1. freestanding Ga2O3 membrane with (100) faces and 6 cation layers, taken from the β polymorph (C2/m), 1 Al on Ga sites per 35 Å² surface cell, in the first cation layer, 2×1 supercell, bare, hkl referred to 12.2 × 3.0 × 5.8 Å: r2SCAN+rVV10 (remark: not checked against measurements) mean doping-induced bond-vector change in cation layer 1 from the dopant-side face 0.04 Å, mean doping-induced bond-vector change in cation layer 2 from the dopant-side face 0.02 Å, mean doping-induced bond-vector change in cation layer 3 from the dopant-side face 0.01 Å, mean doping-induced bond-vector change in cation layer 4 from the dopant-side face 0.00 Å, mean doping-induced bond-vector change in cation layer 5 from the dopant-side face 0.00 Å, mean doping-induced bond-vector change in cation layer 6 from the dopant-side face 0.00 Å
2. a free-standing (001) film of 6 cation layers cut from monoclinic (P21/c) ZrO2, 2×1 cell, bare, doped with 1 Ge for Zr per 54 Å² cell, dopants in the middle layers: r2SCAN+rVV10 (remark: not checked against measurements; the doped film is only metastable) mean Δ bond vector, doped vs undoped, cation layer 1 from the surface, symmetrized over both faces 0.06 Å, mean Δ bond vector, doped vs undoped, cation layer 2 from the surface, symmetrized over both faces 0.09 Å, mean Δ bond vector, doped vs undoped, cation layer 3 from the surface, symmetrized over both faces 0.14 Å
3. free-standing (010) slab of polar orthorhombic (Pca21) Hf0.5Zr0.5O2 with 6 cation layers, polarization parallel to c, Hf–Zr alternating plane stacking, 2 by 1 cell, uncovered surfaces, 2 Gd for Hf with 1 O vacancy per 53 Å² of cell area, dopants mid-slab: r2SCAN+rVV10 (remark: not checked against measurements; the doped film is only metastable) mean Δ bond vector, doped vs undoped, cation layer 1 from the surface, symmetrized over both faces 0.16 Å, mean Δ bond vector, doped vs undoped, cation layer 2 from the surface, symmetrized over both faces 0.42 Å, mean Δ bond vector, doped vs undoped, cation layer 3 from the surface, symmetrized over both faces 0.34 Å
4. free-standing (111) slab of polar orthorhombic (Pca21) Hf0.5Zr0.5O2 with 6 cation layers, polar axis c, Hf and Zr in alternate planes, 1×2 cell, with 2 × (OH⁻ added on the positive face and H⁺ added on the negative face), doped with 1 Si for Hf per 91 Å² cell, dopants in the outermost cation layer at the polarization's positive face: r2SCAN+rVV10 (remark: not checked against measurements; includes a lasting rearrangement of the host) mean change on doping in the bond vectors of cation layer 1, counted from the polarization's positive face 0.68 Å, mean change on doping in the bond vectors of cation layer 2, counted from the polarization's positive face 0.17 Å, mean change on doping in the bond vectors of cation layer 3, counted from the polarization's positive face 0.05 Å, mean change on doping in the bond vectors of cation layer 4, counted from the polarization's positive face 0.02 Å, mean change on doping in the bond vectors of cation layer 5, counted from the polarization's positive face 0.01 Å, mean change on doping in the bond vectors of cation layer 6, counted from the polarization's positive face 0.00 Å